| Formula | Symmetry | System | Theory | Calculated bandgap energy [eV] |
|---|---|---|---|---|
| LiLu2RuO6 | P2_1/c | -1.6% [010] uniaxial strain | HSE06 | 2.22 |
| Nb5W3 | P4/mmm | - | HSE12 | 0.00 |